{"formula": "NiAs2O6", "sg": "P-31m, #162", "xc": "r2SCAN+U", "energy above the ground-state hull [meV/atom]": 0.0, "ρ [g/cm^3]": 5.76}
{"formula": "RaSi6N8", "sg": "Imm2, #44", "xc": "r2SCAN meta-GGA", "E_f [eV per atom]": -1.30}
{"formula": "BaIn2Sn2", "sg": "I4/mmm", "xc": "r2SCAN meta-GGA", "Im ε_inter at ħω = 0.5 eV": 24, "Im ε_inter at ħω = 0.75 eV": 10, "Im ε_inter at ħω = 1 eV": 7.3, "Im ε_inter at ħω = 1.25 eV": 8.2, "Im ε_inter at ħω = 1.5 eV": 17, "Im ε_inter at ħω = 2 eV": 23}
{"formula": "MnNi12Ge3", "sg": "P4/mmm", "xc": "r2SCAN meta-GGA", "minimum Ni–Ge interatomic distance [Å]": 2.48, "Ni–Ni nearest-neighbor distance [Å]": 2.48, "minimum Mn–Ni interatomic distance [Å]": 2.50}
{"formula": "Ir2NbSi", "sg": "Cmcm", "case": "193Ir Mössbauer spectrum", "xc": "r2SCAN meta-GGA", "Ir Mössbauer isomer shift with respect to iridium metal [mm/s]": 0.26}
{"formula": "Y2Pt4CuP3", "sg": "P-4m2, #115", "xc": "r2SCAN meta-GGA", "minimum Pt–P interatomic distance [Å]": 2.29, "minimum Pt–Cu interatomic distance [Å]": 2.43, "minimum Y–P interatomic distance [Å]": 3.16}
{"formula": "MgTaOsAl", "sg": "F-43m, #216", "xc": "r2SCAN meta-GGA", "number of 5d electrons per tantalum atom in filled states": 4.3, "mean energy of the filled tantalum 5d states measured from the valence band edge [eV]": -2.37, "number of 5d electrons per osmium atom in filled states": 7.2, "mean energy of the filled osmium 5d states measured from the valence band edge [eV]": -2.64, "number of 3p electrons per aluminum atom in filled states": 2.8, "mean energy of the filled aluminum 3p states measured from the valence band edge [eV]": -3.24}
{"formula": "whewellite (CaC2O4·H2O)", "xc": "r2SCAN+rVV10", "minimum H–O interatomic distance [Å]": 0.97, "minimum C–O interatomic distance [Å]": 1.25, "minimum Ca–O interatomic distance [Å]": 2.39}